First-principles data

- monoclinic Ge5La4Si2 (space group P2/m), (112) slab: r2SCAN meta-GGA work function 3.44 eV
- Hf2Ga (space group I4/mcm): r2SCAN+rVV10 net magnetic moment 0.00 μB/atom
- orthorhombic C2Sc4Se (space group Cmcm): r2SCAN meta-GGA volume 16.1 Å³/atom
- cubic Ga2Ni6Y3 (space group Im-3m), (110) slab: r2SCAN meta-GGA adsorption energy of H by r2SCAN -1.08 eV, adsorption energy of N by r2SCAN -2.43 eV, adsorption energy of H less that of N by r2SCAN 1.35 eV
- monoclinic Ca3CoO6Rh (space group C2/c), (01-1) slab: r2SCAN+U (remark: with the H2O split) adsorption energy of H2O on a metal or metalloid ion -1.59 eV, adsorption energy of CO on a metal or metalloid ion less that of H2O 1.25 eV
- Ba4HfSb4 (space group P-43n): r2SCAN+rVV10 formation energy -1.17 eV/atom
- tetragonal HgLi2SnTe4 (space group I-42m): r2SCAN+rVV10 formation energy -0.55 eV/atom
- orthorhombic Ca2Ga3 (space group Cmcm), (010) slab: r2SCAN meta-GGA adsorption energy of whole H2 in r2SCAN -0.05 eV
- monoclinic Ba3CuZn3 (space group C2/m): r2SCAN+rVV10 net magnetic moment 0.00 μB/atom
- monoclinic N4ScZr4 (space group C2/m), (101) slab: r2SCAN meta-GGA work function 2.93 eV
- monoclinic Bi7S48Sb24V (space group Cm): r2SCAN+rVV10 (remark: the magnetic order is undecided) net magnetic moment 0.03 μB/atom
- tetragonal As4CdMgSi2 (space group I-4): HSEsol formation energy -0.30 eV/atom